Simulation summary

the reaction cyclo[CH2CHCHCHCHCHCHCH]* → cyclo[CHCHCHCHCHCHCHCH]* + H* on Al/Cu-terminated η2-CuAl(001) (axes b < c < a) by harmonic transition-state theory on RPBE//rev-vdW-DF2 → lg(k$_{fwd}$/s⁻¹) at 200 °C 6.2, lg(k$_{fwd}$/s⁻¹) at 300 °C 7.6, lg(k$_{fwd}$/s⁻¹) at 400 °C 8.5, log10 of the backward rate constant in site⁻¹ s⁻¹ at 300 °C and unit coverages 4.6
the reaction Al(iPr-amd)(CH3)* → Al(iPr-amd)* + CH3* on Al-terminated NiAl(100), iPr-amd: N,N'-diisopropylacetamidinate by RPBE//rev-vdW-DF2 (remark: a much lower path may exist) → activation energy from the adsorbed reactant 0.20 eV
graphene with an adsorbed Nb_5 cluster, unreacted with the surface by PBEsol (remark: the same calculation in r2SCAN+rVV10 missed its lab check) → E(heaped or upright) − E(flat-lying) -1.57 eV
Si dangling bond (backed by three N) with the Si replaced by Al, near the interface of Si$_3$N$_4$ on the polar faces of GaN, 1.0 Å into amorphous Si$_3$N$_4$ from interface 2 (N face, (000$\bar{1}$), of GaN) by HISS (remark: one site in one model; shallow levels aren't counted) → sole stable charge state within the GaN band gap 0.00 e
AlN(0001) at θ(F) = 0.75 ML with respect to top-layer Al, ligand transfer F* + BCl3 → Cl* + BFCl2, which hands Cl to a top Al atom (originally bonded to 3 N and 3 F), surface area of 1.33 nm² per cell by ωB97M-V//r2SCAN+rVV10 (remark: r2SCAN+rVV10 missed its lab check on barriers; a higher saddle may lie on the way; the polar slab has an unscreened field) → forward activation barrier starting from the adsorbed reactant 0.47 eV, saddle-point energy relative to the separated reactants -1.68 eV, reverse reaction barrier with the products still adsorbed 0.71 eV
amorphous InGaZnO4 with 6.9 OH per nm², reaction O-InEt2* + H2O → O-InEt(OH)* + C2H6 (co-reactant's ligand exchange; following O-H* + InEt3 → O-InEt2* + C2H6; the grafted In is bonded to two O of the surface), 1.16 nm² cell by transition-state theory on HSE06-D3(BJ)//r2SCAN+rVV10 (remark: r2SCAN+rVV10 missed its lab check on barriers; one patch of a glass that a learned potential made; other bonds change too; the barrier may be largely the molecule's release from another site) → log10 of the number of barrier crossings per second per free site from the gas at 1 Torr and 100 °C -5.2, log10 of the number of barrier crossings per second per free site from the gas at 1 Torr and 200 °C -3.7, log10 of the number of barrier crossings per second per free site from the gas at 1 Torr and 300 °C -2.7, log10 of the number of barrier crossings per second per free site from the gas at 1 Torr and 400 °C -2.0, log10 surface reaction rate constant (s⁻¹, from the adsorbed state, 100 °C) -4.8, log10 surface reaction rate constant (s⁻¹, from the adsorbed state, 200 °C) -1.2
In–O bond cleavage in InCl$_2$(H$_2$O)-OIn(OH)$_2$(H$_2$O) (a cluster model of In$_2$O$_3$) by HF in aqueous solution, extra explicit waters: 3, etchant: 1 M, path: new group binds to the metal first by ωB97M-V/C-PCM//B3LYP-D4 (remark: this method missed its lab check; includes the metal's uptake of water; the metal may hold too few waters; forms with a further bridge, which can be much lower, were left out) → ΔG$_{RC}$ relative to isolated reactants (T = 25 °C) -81.2 kJ/mol, ΔG of TS1 for In-F bond formation at 25 °C with respect to the separate reactants -65.6 kJ/mol, G(intermediate) − G(separated reactants) at 25 °C (bond intact, new non-aqua ligand on the metal) -111.6 kJ/mol, ΔG of TS2 vs. separated reactants (In–O cleavage, 25 °C) -71.7 kJ/mol, G$_{rel}$ of the product complex (25 °C, reference: infinitely separated reactants) -82.6 kJ/mol
amorphous Si$_{40}$C$_{44}$H$_{60}$ (SiC:H, [H] = 42 at.%), reaction Si-CH3 + H2S → Si-SH + CH4 of one molecule with one Si-CH3 bond, one scissile bond of 1.85 Å picked for a low-energy TS, attacked Si centre bearing 4 C, departing C bearing 3 H and 1 Si at 105°, 111° and 116° to the scissile bond by rev-vdW-DF2 on r2SCAN+rVV10 geometries (remark: not checked against measurements; the glass is a bond-switching model) → energy of the molecular precursor state relative to the gas-phase molecule plus the empty glass 0.12 eV